First-principles data

1. BH3* dissociation to BH2* + H* on (CH3)3CN/Mo(110) with 2.9 (CH3)3CN species/nm², 1.75 nm² cell: rev-vdW-DF2 (remark: not checked against measurements) reaction energy E_rxn, non-interacting separate adsorbates -0.25 eV
2. the reaction cyclo[CH(SiCl2)CHCHCHCH]* → (Cp)* + SiCl2* on Si-terminated hexagonal MoSi2(10-11): r²SCAN+rVV10//rev-vdW-DF2 (remark: not checked against measurements) reaction energy E_rxn, non-interacting separate adsorbates 0.46 eV
3. reaction cyclo[CCCHCHCH]* → CCHCHCHC* on Al/Rh-terminated RhAl(110): optB88-vdW//rev-vdW-DF2 (remark: not checked against measurements) reaction energy E_rxn, non-interacting separate adsorbates 0.29 eV
4. reaction CH3CH* + O* → CH2CH* + OH* on the Ru(0001) surface: rev-vdW-DF2 (remark: not checked against measurements) reaction energy E_rxn, non-interacting separate adsorbates 0.42 eV
5. dissociation of adsorbed Ti(NH)F4 into adsorbed Ti(NH)F3 and F on the N/Ti-terminated TiN(100) surface: RPBE//rev-vdW-DF2 (remark: this method puts whole depositions too far uphill) reaction energy E_rxn, non-interacting separate adsorbates 0.04 eV
6. amorphous Si28B6P4O75 (BPSG, 3 B : 2 P : 14 Si), reaction P=O + NH3 → P(NH2)-OH of one molecule with one P=O bond, mean over 3 typical bonds: r²SCAN on r²SCAN+rVV10 geometries (remark: the same calculation in r2SCAN+rVV10 missed its lab check on reaction energies; the glass is a bond-switching model) net reaction energy E_rxn (reference: molecule in vacuum and empty glass matrix, negative values favorable) 0.89 eV
7. amorphous Si3N4 with 4.3 NH2 and 4.3 NH per nm², reaction N-H* + SiH2I2 → N-SiH2I* + HI, 1.16 nm² cell: rev-vdW-DF2//r²SCAN+rVV10 (remark: not checked against measurements; its edge-sharing tetrahedra may be unusually reactive; one patch of a glass that a learned potential made; the adsorbed by-product has given its proton to another atom; the slab has a lower form) reaction energy to the adsorbed products, relative to the separated reactants -1.38 eV, byproduct desorption energy, E_des 1.13 eV
8. reaction Ni(Me-amd)* + O* → Ni* + CH3NC(CH3)(O)NCH3* on Ni(111), Me-amd: N,N'-dimethylacetamidinate: r²SCAN+rVV10//rev-vdW-DF2 (remark: this method puts whole depositions too far uphill) reaction energy E_rxn, non-interacting separate adsorbates 1.54 eV
9. hydroxylated h-La2O3(0001) with 10.0 OH/nm², reaction O-H* + O-Hf(NMe2)3* → (O)2Hf(NMe2)2* + HNMe2 (later ligand exchange; following O-H* + Hf(NMe2)4 → O-Hf(NMe2)3* + HNMe2; the grafted Hf is bonded to one O and two OH of the surface), 1.20 nm² cell: HSE06-D3(BJ)//r²SCAN+rVV10 (remark: not checked against measurements) overall reaction energy, products separated 0.25 eV, reaction energy ΔE before by-product desorption, products adsorbed -0.43 eV, E_des (product) 0.68 eV
10. reaction TiCpCl* → TiCl* + (Cp)* on Al-terminated γ-TiAl(110): r²SCAN+rVV10//rev-vdW-DF2 (remark: this method puts whole depositions too far uphill; the energy of spin polarization is rev-vdW-DF2's; the slab's lower magnetic state isn't used) reaction energy E_rxn, non-interacting separate adsorbates 1.66 eV
11. the reaction Al(EtCp)I* → AlI* + (EtCp)* on Al/Co-terminated CoAl(110): r²SCAN+rVV10//rev-vdW-DF2 (remark: this method puts whole depositions too far uphill; the slab's lower magnetic state isn't used) reaction energy E_rxn, non-interacting separate adsorbates 0.23 eV
12. elementary step SiClF2* → SiClF* + F* on the Si-terminated (011) surface of MnP-type RhSi (axes b < a < c): optB88-vdW//rev-vdW-DF2 (remark: not checked against measurements) reaction energy E_rxn, non-interacting separate adsorbates -0.36 eV
13. the reaction SiCl* + H* → HCl* + Si* on Ir(111): optB88-vdW//rev-vdW-DF2 (remark: not checked against measurements) reaction energy E_rxn, non-interacting separate adsorbates 1.68 eV
14. dissociation of adsorbed OSiO into SiO* and O* on Al-terminated Al3Ti(110): rev-vdW-DF2 (remark: not checked against measurements; the surface itself rearranges) reaction energy E_rxn, non-interacting separate adsorbates -0.08 eV
15. dissociation of adsorbed CH2NH2 into adsorbed CH2NH and H on the Al/Sc-terminated Al3Sc(111) surface: optB88-vdW//rev-vdW-DF2 (remark: not checked against measurements) reaction energy E_rxn, non-interacting separate adsorbates -0.63 eV
16. amorphous SiO2 film surface with an areal OH density of 4.1/nm², reaction O-H* + Ru(PhEt)(Et-chd) → O-Ru(PhEt)(Et-chd·H)* (Ru(PhEt)(Et-chd) = (1-ethyl-1,4-cyclohexadiene)(ethylbenzene)ruthenium) at a full inhibitor layer of trimethoxy(propyl)silane (bound by Si(nPr)(OMe)3 + H* → SiC5H13O2* + CH4O; 2.8 per nm²), less one molecule per cell,, 1.45 nm² cell: r²SCAN+rVV10 (remark: not checked against measurements; one patch of a glass that a learned potential made; the slab has a lower form) reaction energy to the adsorbed products, relative to the separated reactants -0.01 eV
17. otherwise clean Si(001)-2×1, reaction SH* → S* + H* (decomposition of an adsorbed fragment; the group's H moves to a surface Si atom that is two bonds from its site, and its S atom bonds to a surface Si atom that is two bonds from its site) at the two atoms of one dimer (Si-SH and Si-H), 2.36 nm² cell: r²SCAN+rVV10 (remark: not checked against measurements; its electronic state is in doubt) net energy change on reaction, ΔE -0.44 eV
18. surface reaction SiN(ads) → N(ads) + Si(ads) on Si-terminated t-WSi2(112), t = tetragonal: RPBE//rev-vdW-DF2 (remark: not checked against measurements; the surface itself rearranges) reaction energy E_rxn, non-interacting separate adsorbates -0.05 eV
19. hydroxylated monoclinic ZrO2(-111), with 4.5 bridging OH per nm², reaction O-H* + Mo(PhEt)2 → O-Mo(PhEt)(PhEt·H)* (Mo(PhEt)2 = bis(ethylbenzene)molybdenum), 1.33 nm² cell: r²SCAN+rVV10 (remark: not checked against measurements) reaction energy to the adsorbed products, relative to the separated reactants -0.49 eV
20. cyclo[CCCHCHCH]* to CCHCHCHC* over Si-terminated Mo3Si(110): r²SCAN+rVV10//rev-vdW-DF2 (remark: not checked against measurements) reaction energy E_rxn, non-interacting separate adsorbates 0.29 eV
21. amorphous HfO2 film surface with an areal OH density of 6.7/nm², reaction [C4H9S]* + MoO2Cl2 → Cl* + [C4H9S]MoO2Cl at a full inhibitor layer of butanethiol (bound by BuSH + OH* → C4H9S* + H2O; 3.3 per nm²), less one molecule per cell,, 1.19 nm² cell: ωB97M-V//r²SCAN+rVV10 (remark: not checked against measurements; one patch of a glass that a learned potential made) reaction energy to the adsorbed products, relative to the separated reactants -1.02 eV, overall energy change of reaction from isolated reactants to isolated products 0.22 eV
22. Br loss from TaNBr2* to give TaNBr* and Br* on the N-terminated (10-11) facet of epsilon-TaN: rev-vdW-DF2 (remark: this method puts whole depositions too far uphill) reaction energy E_rxn, non-interacting separate adsorbates -0.16 eV
23. reaction step IrF6* + Al(CH3CH(CH2)CH3)3* → IrF5* + Al(CH3CH(CH2)CH3)3F* on IrAl(110) with both Al and Ir in the terminating layer: RPBE//rev-vdW-DF2 (remark: this method puts whole depositions too far uphill; the surface itself rearranges; a bond is so stretched that an adsorbate may be little more than its pieces) reaction energy E_rxn, non-interacting separate adsorbates -3.16 eV
24. reaction N2H4* + Cl* → NH2NH* + HCl* on the Rh(111) surface: RPBE//rev-vdW-DF2 (remark: not checked against measurements) reaction energy E_rxn, non-interacting separate adsorbates 1.00 eV
25. the reaction SiH3SiH2SiH2* → SiH2SiH2* + SiH3* on Si-terminated PtSi(011) (axes b < a < c): RPBE//rev-vdW-DF2 (remark: not checked against measurements) reaction energy E_rxn, non-interacting separate adsorbates -1.35 eV
26. clean germanium (100) surface with p(2×2) ordering of buckled dimers, reaction GeH4 → GeH3* + H*, 1.28 nm² cell: r²SCAN+rVV10 (remark: not checked against measurements) reaction energy to the adsorbed products, relative to the separated reactants -1.48 eV
27. dissociation of adsorbed SiH2Br into SiHBr* and H* on Si-terminated C54 TiSi2(111): RPBE//rev-vdW-DF2 (remark: not checked against measurements) reaction energy E_rxn, non-interacting separate adsorbates -0.21 eV
28. vitreous Ta2O5, reaction Ta-O + NH3 → Ta-NH2 + H-O of one molecule with one Ta-O bond, at one 2.04 Å bond picked for a low transition state, with the attacked Ta bonded to 6 O, and the leaving O to 2 Ta at an angle of 159° to the bond: PBE0-D3(BJ) on r²SCAN+rVV10 geometries (remark: the same calculation in r2SCAN+rVV10 missed its lab check on reaction energies; a learned potential made the glass; other bonds change too; the search is unsure in glasses with a metal; the attacked bond doesn't fully break; includes a lasting rearrangement of the glass) net reaction energy E_rxn (reference: molecule in vacuum and empty glass matrix, negative values favorable) -0.20 eV
29. dissociation of adsorbed BBB into B2* and B* on Si-terminated TaSi2(10-12): RPBE//rev-vdW-DF2 (remark: not checked against measurements; the surface itself rearranges) reaction energy E_rxn, non-interacting separate adsorbates -0.03 eV
30. reaction acac* → CH3C(CH)O* + CH3CO* on Al-terminated RuAl(100), acac: acetylacetonate: optB88-vdW//rev-vdW-DF2 (remark: not checked against measurements) reaction energy E_rxn, non-interacting separate adsorbates 0.36 eV
31. reaction NbCp2* → Nb(Cp)* + (Cp)* on Si-terminated NbSi2(10-12): RPBE//rev-vdW-DF2 (remark: this method puts whole depositions too far uphill) reaction energy E_rxn, non-interacting separate adsorbates -1.47 eV
32. loss of one F atom from adsorbed Al(CH3)3F to the W(110) surface, leaving Al(CH3)3* and F*: RPBE//rev-vdW-DF2 (remark: this method puts whole depositions too far uphill; a pose with a barely broken bond is lower) reaction energy E_rxn, non-interacting separate adsorbates -0.04 eV